GGA-PBEsol predicts that CuH2InO2 (space group C2) (at 4 GPa) has a DOS within ~0.2 eV of EF of 0.057 states/eV per atom.
GGA-PBEsol predicts that LiPd (space group R-3m) has a formation energy of -0.4 eV per atom.